non-crystalline In–Ga–Zn oxide with [In]:[Ga]:[Zn] = 3:1:1, In atom (bonded to 5 O at 2.02 to 2.24 Å), defect-free quenched configuration #7 by r²SCAN with semicore states (remark: such values missed their lab check, which had only other elements; a learned potential made the glass) => quadrupole coupling C_Q of ¹¹⁵In -368 MHz
CuAl<sub>2</sub> (I4/mcm), substitutional-interstitial Ru-O pair (Ru on the Cu site), θ-type cell of 96 sites, r = 3.82 Å, 1 common host neighbour, 4 Al around O by r²SCAN (remark: not checked against measurements) => binding energy (positive if they attract) 0.124 eV
Mo3Si (Pm-3n), dissolved Cd, rich limits set by the pure elements or spontaneous vacancies, ignoring other compounds by PBEsol on r²SCAN geometries (remark: not checked against measurements; this route is in doubt) => equilibrium activation energy of diffusion as an interstitial, from its most stable site (Mo-rich) 8.91 eV, equilibrium activation energy of diffusion as an interstitial, from its most stable site (Si-rich) 7.43 eV
NbN (P-6m2), Ca diffusion via vacancies, replacing niobium, with a niobium-site vacancy as its partner by PBEsol on r²SCAN geometries (remark: not checked against measurements; a structure wasn't relaxed in its final electronic state; activation energies built on it missed their lab check) => migration barrier (within the (001) plane) 3.12 eV, upper bound on the migration barrier (in all three dimensions) 3.51 eV, top of the highest hop in which the guest moves (above the lowest guest-vacancy pair) 1.09 eV
amorphous oxide of In and Ga in the atomic ratio 2:1, In atom (with a share of the trapped electrons; neighbours O at 2.18, 2.22, 2.37, 2.38 and 2.52 Å; nearest metal Ga at 2.72 Å; 3.42 Å from the defect) at an O vacancy holding one H (charge -1; as H on metal; the missing O was bonded to 2 In and 1 Ga; nearest metals Ga at 1.9 Å, In at 2.1 Å, In at 2.3 Å, In at 3.2 Å and Ga at 3.3 Å) by r²SCAN (remark: such values missed their lab check, which had only other elements; a learned potential made the glass; metals trap two of the electrons, and in HSE06 such forms are almost never as stable as charge +1) => quadrupole coupling C_Q of ¹¹⁵In -281 MHz, field-gradient asymmetry η 0.63
a-InGaZnO<sub>4</sub> (cooling rate 3 K/ps), Ga atom (bonded to 5 O; 3.47 Å from the defect) at an O vacancy holding one H (charge -1; as H on metal; the missing O was bonded to 1 In, 1 Ga and 2 Zn; nearest metals Zn at 1.3 Å, Ga at 1.9 Å, Zn at 1.9 Å, In at 2.6 Å and Ga at 3.2 Å) by LAK on r²SCAN geometries (remark: such values missed their lab check; a learned potential made the glass; it may ionize in a larger cell; metals trap two of the electrons, and in HSE06 such forms are almost never as stable as charge +1) => quadrupole coupling C_Q of ⁷¹Ga 12.1 MHz
breaking of the Al-P bond in a cluster model of AlP, AlCl2(H2O)-PH2, on reaction with HCl in the aqueous phase, 1 M pre-complexed etchant, +3 explicit H2O, new metal-ligand bond forms first by PBE0-D3(BJ)/SMD//B3LYP-D4 (remark: this method missed its lab check; the change with temperature is unreliable; the metal has fewer neighbors than in many solids, so may react far more easily than its film; the metal may hold too few waters; ωB97M-V's barriers on metals are below measured ones) => log10 of the Eyring rate per bond in s⁻¹ (80 °C, 1 mol/L of preassociated etchant) 5.2
adsorbed Ir_3 cluster on the clean (001) surface of C54-type TiSi<sub>2</sub>, lowest-energy configuration found, surface reaction allowed by GGA-PBEsol (remark: the same calculation in r2SCAN+rVV10 missed its lab check; may include a change of the surface itself; it reacts with the surface, and a lower structure may well be missing; the thin slab distorts; the surface is metastable, as it has a lower form) => binding energy per atom against isolated adatoms (positive if bound) -0.26 eV, energy per atom relative to the bulk metal -1.25 eV